gaseous SiI(OMe)3 (name: iodotrimethoxysilane) was studied in ωB97M-V//ωB97X-D3(BJ) (remark: the ion is at best metastable), where its proportion of I 5p character in the extra electron's orbital in the optimised anion structure equals 27 %, its proportion of Si 3p character in the extra electron's orbital in the optimised anion structure equals 26 %, its proportion of Si 3s character in the extra electron's orbital in the optimised anion structure equals 24 %, its proportion of O 2p character in the extra electron's orbital in the optimised anion structure equals 9 %, its proportion of the additional electron's orbital in the relaxed negative ion not described by the free atoms' occupied shells equals 5 % and its r$_{rms}$ (added-electron orbital, anion at its optimized geometry) equals 2.2 Å. Within ωB97M-V//ωB97X-D3(BJ), gaseous RuI2(CO)2 (name: dicarbonyldiiodoruthenium) is found to have a proportion of I 5p character in the extra electron's orbital in the optimised anion structure of 65 %, a proportion of Ru 4d character in the extra electron's orbital in the optimised anion structure of 30 % and a r$_{rms}$ (added-electron orbital, anion at its optimized geometry) of 2.4 Å. Within ωB97M-V//ωB97X-D3(BJ), gaseous SiF3I (name: trifluoroiodosilane) is found to have a proportion of I 5p character in the extra electron's orbital in the optimised anion structure of 32 %, a proportion of Si 3s character in the extra electron's orbital in the optimised anion structure of 32 %, a proportion of Si 3p character in the extra electron's orbital in the optimised anion structure of 17 %, a proportion of F 2p character in the extra electron's orbital in the optimised anion structure of 11 %, a proportion of the additional electron's orbital in the relaxed negative ion not described by the free atoms' occupied shells of 6 % and a r$_{rms}$ (added-electron orbital, anion at its optimized geometry) of 2.1 Å. gaseous SnI4 (name: tin tetraiodide) was studied in ωB97M-V//ωB97X-D3(BJ), where its proportion of I 5p character in the extra electron's orbital in the optimised anion structure equals 63 %, its proportion of Sn 5s character in the extra electron's orbital in the optimised anion structure equals 33 % and its r$_{rms}$ (added-electron orbital, anion at its optimized geometry) equals 3.0 Å.